Calculated properties

According to HISS, niobium incorporated on the gallium sublattice in monoclinic gallia (6-fold O-coordinated Ga site, mean distance 2.00 Å, total magnetic moment 0 μB for q = +2 and 1 μB for q = +1) (remark: the host also self-traps holes; such values missed their lab check) has a vertical optical emission energy, defect to valence band, charge +1 before capture of 2.32 eV and an E_opt (vertical), hole photoionization to the valence band from charge +2 of 4.68 eV.

At the LAK on r2SCAN geometries level, a Zn atom (bonded to 4 O; 3.82 Å from the defect) at an O vacancy holding one H (charge +1; as H on metal; the missing O was bonded to 3 In; nearest metals In at 2.1 Å, In at 2.2 Å, In at 2.6 Å, Ga at 2.7 Å and Ga at 3.2 Å) in amorphous InGaZnO_x (In/Ga/Zn molar ratio 2/1/3) (remark: such values missed their lab check; a learned potential made the glass) shows a ⁶⁷Zn quadrupolar coupling constant C_Q of -17.1 MHz.

According to RPBE-D3//r2SCAN+rVV10, ZnEt2 adsorbed on bare diamond(100), with symmetric dimers (2×1) (coverage 0.99 per nm², reacted: split into ZnC2H5 (on C) and C2H5 (on C), 1 Zn-C bond opened) (remark: the same calculation in r2SCAN+rVV10 missed its lab check; other products may be lower) has a ΔE_ads, reactive, from the gas phase (exothermic < 0) of -3.81 eV.

According to HSE06, the complex formed by gallium incorporated on the silicon sublattice and the lithium interstitial in α-quartz silicon dioxide (charge +1, spin 1/2, about C1 symmetry, nucleus: O with 1 Si at 1.61 Å, 1 Ga at 1.81 Å and 1 Li at 1.94 Å, 3.02 Å from the atom with the most spin) (remark: HSE06, which gave the structure, may spread the hole too far) has a ¹⁷O HFC principal value Aii (lowest in magnitude) of 3.18 MHz, a ¹⁷O principal hyperfine coupling constant (middle by magnitude) of 3.23 MHz, a largest-magnitude principal value of the ¹⁷O hyperfine tensor of -9.53 MHz and a core-polarization contribution to the ¹⁷O isotropic hyperfine coupling constant of 3.35 MHz.

According to r2SCAN+rVV10, the reaction F* + H* → HF(g) (recombinative desorption) at facing atoms of two dimer rows (Si-F and Ge-H) on otherwise H-passivated Si(001)-(2 × 1) surface (in-plane supercell area of 2.36 nm²) has a zero-point correction to the activation barrier of -0.07 eV.

According to binary-encounter-Bethe (BEB) theory on G0W0 levels//ωB97X-D3(BJ), gaseous WCl4(OiPr)2 (name: tetrachlorodiisopropoxotungsten) (remark: not checked against measurements) has a peak total electron-impact ionisation cross-section of 39.7 Å² and an electron kinetic energy at the ionisation cross-section peak (E_peak) of 73 eV.

According to PBEsol on r2SCAN geometries, interstitial Be in Nb in Im-3m (remark: not checked against measurements) has a dissolution energy of Be, referenced to bulk Be of 2.25 eV.

At the r2SCAN+rVV10//rev-vdW-DF2 level, the reaction AlH3(N(CH3)3)* → AlH3* + N(CH3)3* on Al-terminated θ-CuAl2(001) precovered with 3.3 (Cp) per nm² (in-plane cell area 1.83 nm²) (remark: the same calculation in rev-vdW-DF2 missed its lab check on clean surfaces' barriers; the barrier may be far too high, as the path may not begin at the reactant's lowest pose; the saddle has no imaginary mode on a rigid slab; the surface itself rearranges; the layer rearranges into a higher form than its reference, and a lower one may exist; the search may have missed a lower arrangement of the layer; the clean surface's cell may differ in width) shows an ETS(covered) − ETS(clean), both relative to the gas phase of 0.74 eV.

According to optB88-vdW//rev-vdW-DF2, AlCl adsorbates on η2-CuAl(001) with Al/Cu termination, b < c < a axis convention (in-plane cell area 1.23 nm²) (remark: not checked against measurements; at best metastable in rev-vdW-DF2) has an adsorption energy per adsorbate averaged over the adlayer, 9.7 per square nanometre, negative if bound of -1.84 eV.

At the binary-encounter-Bethe (BEB) theory on G0W0 levels//ωB97X-D3(BJ) level, gaseous WO(OH)2 (name: dihydroxooxotungsten) (remark: not checked against measurements) shows a total electron-impact ionization cross section at 8 eV of 0.0695 Å², a total electron-impact ionization cross section at 10 eV of 0.561 Å², a total electron-impact ionization cross section at 12 eV of 1.01 Å², a total electron-impact ionization cross section at 15 eV of 2.10 Å², a total electron-impact ionization cross section at 20 eV of 4.30 Å² and a total electron-impact ionization cross section at 30 eV of 7.37 Å².

At the rev-vdW-DF2 level, an ordered monolayer of the alkene C12H7F17 (Ge-H* + R-CH=CH2 → Ge-CH2CH2R*, R = 1H,1H,2H,2H-perfluorodecyl) on Ge(111):H (1 H per topmost Ge) (2.41 molecules/nm², 1 per cell) (remark: this kind of calculation missed its lab check; such changes were mostly too negative) shows a work function shift ΔΦ on coating (vacuum-level step, excluding band bending) of -0.06 eV.

According to BEEF-vdW + harmonic transition-state theory on rescaled rev-vdW-DF2 geometries and vibrations, subsurface H migration toward the (100) surface of Mo (H coverage 1.3 atoms/nm², from the most stable site at 2.15–4.3 Å depth to the most stable subsurface site up to 2.15 Å deep, tunneling neglected) (remark: the same calculation in rev-vdW-DF2 missed its lab check) has a decadic logarithm of the 200 °C rate coefficient in s⁻¹ of 9.6, a decadic logarithm of the 300 °C rate coefficient in s⁻¹ of 10.3 and a decadic logarithm of the 400 °C rate coefficient in s⁻¹ of 10.7.

According to optB88-vdW//rev-vdW-DF2, the reaction HCOOH* → HCO* + OH* on Ir(211) precovered with 1.8 CH2CHCH2 per nm² (1.09 nm² cell) (remark: not checked against measurements) has a reaction energy at infinite separation of the adsorbed species of -0.76 eV.

According to DD-PBE0 on HSE06 geometries, the complex formed by carbon incorporated on the oxygen sublattice and tungsten incorporated on the hafnium sublattice in monoclinic hafnium dioxide (charge +1, spin 1/2, on the O site with 4 Hf at a mean 2.20 Å, about C1 symmetry, nucleus: O with 1 W at 1.96 Å and 2 Hf at 2.15 to 2.16 Å, 2.62 Å from the atom with the most spin) (remark: this charge is never the stable one) has an isotropic ¹⁷O HFCC of -10.1 MHz, an electron–nuclear dipolar coupling constant T for ¹⁷O (A∥ = A_iso + 2T) of -5.14 MHz, a nuclear quadrupole coupling constant of ¹⁷O of -3.13 MHz and a net spin within the atom's Voronoi cell of 0.029 electrons.

According to r2SCAN with HSE06 band edges, the boron interstitial in silicon carbodiimide nitride in Aea2 (remark: a lower state may be missing; a charge may not be stable; such peaks were too low in GaN) has an emission maximum assuming radiative hole capture by a center of charge 0 of 1.14 eV.

According to RPBE on r2SCAN geometries, Cd_i diffusion in vanadium aluminium carbide in P6_3/mmc (remark: not checked against measurements) has a migration barrier within the (001) plane of 0.32 eV, an upper bound on the migration barrier for three-dimensional diffusion of 7.55 eV and a dissolution energy of Cd at the rate-limiting saddle point (reference: bulk cadmium) of 4.88 eV.

According to HSE06 on r2SCAN geometries, GaSb (F-43m) with Si on 6.25% of the Ga sites (1.1×10²¹ cm⁻³) (periodic array of neutral dopants, at the undoped r2SCAN+rVV10 lattice, no spin-orbit coupling) (remark: this method missed its lab check; the sampled k-points may miss some valleys) has a blue shift of the absorption edge of the undoped host at the same electron concentration in jellium of 0.650 eV, an optical effective mass of the undoped host with the same number of electrons added in a jellium background of 0.201 mₑ and an unscreened plasma energy Ep of the undoped host with an equal conduction-electron density on a uniform positive background of 2.75 eV.

At the CCSD(T)//ωB97X-D3(BJ) level, SnF4(OH2)(g) dissociating to SnF4(g) and H2O(g) (remark: not checked against measurements) shows a D_0 of 0.68 eV.

At the HSE06 (relaxed in HSE06) + transition-state theory with r2SCAN prefactors level, interstitial H in amorphous InGaZnO4 (cooled at 3 K/ps) (168-atom sample no. 1) (remark: a learned potential made the glass; the activation energy is too high, to judge by measurements; corrected for the glass's own relaxation) shows a log10 diffusion coefficient (cm²/s) of the defect with charge +1 at T = 100 °C of -18.4, a log10 diffusion coefficient (cm²/s) of the defect with charge +1 at T = 200 °C of -14.6 and a log10 diffusion coefficient (cm²/s) of the defect with charge +1 at T = 300 °C of -12.2.

According to r²SCAN, Hf on Al's site next to interstitial O in α-Al2O3 in R-3c (charge -1) (remark: such values missed their lab check) has an initial-state O 1s core-level shift ΔEB with respect to the perfect crystal for the atom at 4.6 Å from the defect centre of -0.73 eV.

According to rev-vdW-DF2//r2SCAN+rVV10, the reaction Mn* + PEt3(g) → Mn(PEt3)* at a top Mn atom (originally bonded to 5 Cl) on (10-14) facet of MnCl2 (surface area of 1.58 nm² per cell) (remark: not checked against measurements) has a reaction energy for uptake of the ligand of -1.34 eV.

According to r2SCAN on HSE06 geometries, the complex formed by silicon incorporated on the yttrium sublattice and a missing yttrium atom in cubic yttrium(III) oxide in Ia-3 (charge -1, spin 1/2, on the Y site with 6 O at a mean 2.28 Å and the Y site with 6 O at a mean 2.28 Å, about C1 symmetry, nucleus: Y with 6 O at 2.24 to 2.35 Å, 5.32 Å from the atom with the most spin) (remark: this charge is never the stable one; the isotropic part lacks core polarization) has an isotropic part of the ⁸⁹Y hyperfine tensor of -0.89 MHz and a ⁸⁹Y dipolar hyperfine coupling constant T (A∥ = A_iso + 2T) of -0.25 MHz.

At the r²SCAN level, an Co atom inserted into amorphous WO3 (in charge state +2, EF = (E_VBM + E_CBM)/2, averaged over the most favourable site per cell) (remark: not checked against measurements; a learned potential made the glass; the glass settled further in some cells) shows an E_sol (ref. bulk Co) of -3.03 eV and a formation energy with μ_Co set to the energy of an isolated Co atom of -7.66 eV.

According to r2SCAN with semicore states, an O atom (bonded to 3 In at 2.15 Å) in amorphous indium gallium oxide with an atomic In:Ga ratio of 1:1 (defect-free, melt-quenched sample 6) (remark: such values missed their lab check; a learned potential made the glass) has a ¹⁷O quadrupolar coupling constant C_Q of 2.64 MHz.

According to optB86b-vdW on r2SCAN geometries, vacancy-mediated migration of iridium in ruthenium monoaluminide in Pm-3m (substitutional on the Ru site, paired with V_Ru) (remark: the same calculation in r2SCAN missed its lab check) has a Q at fixed vacancy concentration of 2.47 eV.

At the r²SCAN level, an unsupported (111) film with a thickness of 3.03 nm, made of Os-Al compound OsAl in Pm-3m (35 atomic layers, Al-terminated on both sides, T = 300 K, transport along [10-1]) (remark: not checked against measurements) shows a ballistic-limit G/W of 35.0 G₀/nm, an area-normalized ballistic conductance of 0.895 ×10¹⁵ S/m², a ballistic conductance per unit area relative to bulk of 0.659 and a ratio of electrical conductivity to that of the bulk for a common constant relaxation time of 0.421.

According to r2SCAN+rVV10, a 6-atom Al cluster on TiN(111), with a full layer of F in the places of the next N (lowest form found, unreacted with the surface) (remark: this method missed its lab check; rests on an intact structure that is metastable against reacting with the surface; an idealized termination) has a formation energy per atom with respect to bulk metal of 1.58 eV, a mean adsorption energy per atom relative to free atoms (positive = exothermic) of 2.15 eV, an energy cost of dividing into two surface-bound clusters with 4 and 2 atoms of 3.57 eV and an energy cost of dividing into two surface-bound clusters with 3 and 3 atoms of 3.52 eV.

At the HSE06 level, the complex formed by carbon incorporated on the oxygen sublattice and silicon incorporated on the hafnium sublattice in ordered Hf0.5Zr0.5O2 in Pc (polar orthorhombic phase, Hf and Zr in alternate (001) planes, charge -1, spin 1/2, on the O site with 2 Hf and 2 Zr at a mean 2.19 Å, about C1 symmetry, nucleus: Zr with 6 O at 2.04 to 2.28 Å and 1 C at 2.33 Å, 2.33 Å from the atom with the most spin) (remark: this charge is never the stable one) shows a ⁹¹Zr nuclear quadrupole coupling constant (NQCC) of -16.9 MHz, a ηQ of 0.86, a net spin within the atom's Voronoi cell of 0.054 electrons, a site-projected net spin of s character (PAW sphere) of 0.007 electrons, a net p-electron spin within the atom's projector augmented-wave sphere of 0.003 electrons and an atomic d spin population ρd (PAW sphere) of 0.032 electrons.

At the ωB97M-V//ωB97X-D3(BJ) level, the reactant complex of the gas-phase protolysis MoCp2Cl2 + HCOOH → Mo(HCOO)CpCl2 + CpH (spin-zero state) (remark: not checked against measurements) shows an enthalpy relative to the separated reactants at 298 K of -55.0 kJ/mol.

At the r²SCAN level, a Ga atom (bonded to 4 O; 2.36 Å from the defect) at interstitial H (charge -1; as a hydroxyl; nearest metals Zn at 2.4 Å, Ga at 2.4 Å, Ga at 2.4 Å, Ga at 2.5 Å and Ga at 2.7 Å) in amorphous InGaZnO_x (In/Ga/Zn molar ratio 1/4/1) (remark: not checked against measurements; a learned potential made the glass; metals trap two of the electrons, and in HSE06 such forms are almost never as stable as charge +1; includes a lasting rearrangement of the glass; without the cell's charged background, about 0.2 eV higher per unit of positive charge; with the core hole its sign may differ) shows a Ga 1s binding energy shift in the initial-state approximation, relative to the Ga mean in the pristine film of 0.56 eV and a change in the atom's initial-state Ga 1s binding energy on introducing the defect of 0.21 eV.

At the transition-state theory on rev-vdW-DF2 on r2SCAN+rVV10 geometries level, one NH3 molecule in x = 1.75 composition of a-SiOₓ modeled by Si40O70 (remark: not checked against measurements; the glass is a bond-switching model; may hold only below about 10^3 Pa; uncertain by an order of magnitude or more; a real film may be far more permeable; in some cells a lower path may be missing) shows a log10 permeability in mol/(m s Pa) at 25 °C (dilute-gas limit, median of 5 cells) of -26.6.

According to r²SCAN, decohesion at a (100) layer of silver atoms substituting for copper in copper in Fm-3m (1 Ag per 4 primitive in-plane unit cells (planar density 3.92 × 10¹⁴ cm⁻²), electrically neutral cell, cleaved between layers initially 1.79 Å apart, Ag on the relaxed fracture surface) has a WF (of the face with Ag) of 4.5 eV.